[linear response in r2SCAN] zinc zirconium nitride ZnZr6N4 in No. 63: electron-phonon coupling constant λ = 0.43
[linear response in PBEsol] Lu3SeS2 in No. 164: electron-phonon coupling constant λ = 0.74
[linear response in PBEsol] Nb-Ni-Cu compound NbNi5Cu2 in No. 139: electron-phonon coupling constant λ = 0.11
[linear response in r2SCAN] calcium iridium silicide CaIr4Si3 in No. 123: electron-phonon coupling constant λ = 0.30
[linear response in r2SCAN] ordered Sc1.5Ga0.5N in No. 194: electron-phonon coupling constant λ = 1.16
[linear response in PBEsol] Ba-Sn compound BaSn3 in No. 194: electron-phonon coupling constant λ = 0.62
[linear response in r2SCAN] calcium copper phosphide CaCu4P2 in No. 136: electron-phonon coupling constant λ = 0.13
[linear response in r2SCAN] nickel palladium silicide Ni2PdSi4 in No. 12, spin-orbit: if heavy: electron-phonon coupling constant λ = 0.30
[linear response in r2SCAN] Y-Rh-Ga compound YRhGa in No. 62: electron-phonon coupling constant λ = 0.58
[linear response in r2SCAN] Nd-Rh-Cu compound NdRhCu in No. 62, spin-orbit: if heavy: electron-phonon coupling constant λ = 0.28
[linear response in r2SCAN] calcium cobalt silicide CaCo2Si2 in No. 139: electron-phonon coupling constant λ = 0.18
[linear response in r2SCAN] Pd3S2 in R32: electron-phonon coupling constant λ = 0.30
[linear response in r2SCAN] thulium copper germanide Tm3Cu4Ge4 in No. 71: electron-phonon coupling constant λ = 0.17
[linear response in r2SCAN] Pb2La4ICl2 in No. 164: electron-phonon coupling constant λ = 0.32
[linear response in r2SCAN] scandium zirconium nitride Sc8ZrN6 in No. 148: electron-phonon coupling constant λ = 0.25
[linear response in r2SCAN] MgPd2In3 in Cmcm: electron-phonon coupling constant λ = 0.19